Within r2SCAN shifted to the HSE06 gap+SOC, Cs1 Pb2 Rb3 Zn2 [Pm] is found to have a refractive index at 589 nm for light polarized along b of 3.38, a n(589 nm) at 26° from the a axis of 2.51 and a refractive index at 45° from [001] at a wavelength of 589 nm of 4.23.